{"compound": "N2 on clean GaAs(110)", "system": "molecularly adsorbed at 0.74 per nm²", "method": "ωB97M-V//r2SCAN+rVV10", "remark": "the same calculation in r2SCAN+rVV10 missed its lab check", "adsorption energy E_ads (negative = exothermic) [eV]": -0.20}
{"compound": "W(CO)6 adsorption complex on an isolated two-dimensional WSe2 single layer", "system": "molecularly adsorbed at 0.66 per nm²", "method": "rev-vdW-DF2//r2SCAN+rVV10", "remark": "not checked against measurements", "adsorption energy E_ads (negative = exothermic) [eV]": -0.32}
{"compound": "WCl5 adsorbed on bare α-quartz SiO2(0001), closed by siloxane bridges", "system": "coverage 0.70 per nm², intact", "method": "ωB97M-V//r2SCAN+rVV10", "remark": "not checked against measurements", "adsorption energy E_ads (negative = exothermic) [eV]": -0.47}
{"compound": "ScI3 adsorbed on the mixed aluminum/scandium-terminated (111) face of Al3Sc already covered with 3.4 CH3CH(CH2)CH3 species per square nanometer", "system": "surface cell area 1.16 nm²", "method": "optB88-vdW//rev-vdW-DF2", "remark": "the same calculation in rev-vdW-DF2 missed its lab check on clean surfaces; the layer rearranges into a higher form than its reference, and a lower one may exist", "E_ads (negative if bound) [eV]": -1.27, "change in E_ads with respect to the pristine surface (positive = less strongly bound) [eV]": 2.38}